Simulation summary

When amorphous indium tungsten oxide (In:W = 5:1 in atomic ratio) with interstitial hydrogen (structure 5, 165 atoms per cell) is calculated with DD-PBE0 + transition-state theory with r2SCAN prefactors (remark: a learned potential made the glass; the activation energy is too high, to judge by measurements on In-Ga-Zn oxides), the E_a of defect diffusion in charge state +1, 100–400 °C is 1.02 eV and the log10 D_0 (cm²/s), q = +1, 100–400 °C is -1.7.
We ran HISS + transition-state theory with r2SCAN prefactors on interstitial H in amorphous Sn-Zn oxide (Sn:Zn = 1:1) (155-atom sample no. 1) (remark: a learned potential made the glass; the activation energy is too high, to judge by measurements on In-Ga-Zn oxides) and found that its E_a of defect diffusion in charge state +1, 100–400 °C is 1.51 eV and its log10 D_0 (cm²/s), q = +1, 100–400 °C is -0.9.
We ran HSE06 (relaxed in HSE06) + transition-state theory with r2SCAN prefactors on H at an interstitial site in amorphous In-W-Zn oxide (In:W:Zn = 3:1:2 at. ratio) (structure 1, 155 atoms per cell) (remark: a learned potential made the glass; the activation energy is too high, to judge by measurements on In-Ga-Zn oxides) and found that its E_a of defect diffusion in charge state +1, 100–400 °C is 1.00 eV and its log10 D_0 (cm²/s), q = +1, 100–400 °C is -1.9.
When H at an interstitial site in amorphous In-Si-Zn oxide (In:Si:Zn = 3:1:2 at. ratio) (structure 5, 145 atoms per cell) is calculated with DD-PBE0 + transition-state theory with r2SCAN prefactors (remark: a learned potential made the glass; the activation energy is too high, to judge by measurements on In-Ga-Zn oxides), the E_a of defect diffusion in charge state +1, 100–400 °C is 1.17 eV and the log10 D_0 (cm²/s), q = +1, 100–400 °C is -1.4.
We ran DD-PBE0 + transition-state theory with r2SCAN prefactors on H at an interstitial site in amorphous In-Ga-Zn oxide (In:Ga:Zn = 1:1:4 at. ratio) (structure 4, 156 atoms per cell) (remark: a learned potential made the glass; the activation energy is too high, to judge by measurements) and found that its E_a of defect diffusion in charge state +1, 100–400 °C is 0.94 eV and its log10 D_0 (cm²/s), q = +1, 100–400 °C is -1.9.
We ran DD-PBE0 + transition-state theory with r2SCAN prefactors on interstitial H in amorphous In-Sn oxide (In:Sn = 9:1) (153-atom sample no. 3) (remark: a learned potential made the glass; the activation energy is too high, to judge by measurements on In-Ga-Zn oxides) and found that its E_a of defect diffusion in charge state +1, 100–400 °C is 1.24 eV and its log10 D_0 (cm²/s), q = +1, 100–400 °C is -0.7.
We ran r2SCAN + transition-state theory on interstitial H in amorphous In-Ti oxide (In:Ti = 5:1) (155-atom sample no. 3) (remark: a learned potential made the glass; the activation energy is too high, to judge by measurements on In-Ga-Zn oxides) and found that its E_a of defect diffusion in charge state +1, 100–400 °C is 1.18 eV and its log10 D_0 (cm²/s), q = +1, 100–400 °C is -2.2.
We ran r2SCAN + transition-state theory on interstitial H in amorphous InGaZnO4 of low density (5.24 g/cm³) (168-atom sample no. 2) (remark: a learned potential made the glass; the activation energy is too high, to judge by measurements) and found that its E_a of defect diffusion in charge state +1, 100–400 °C is 0.83 eV.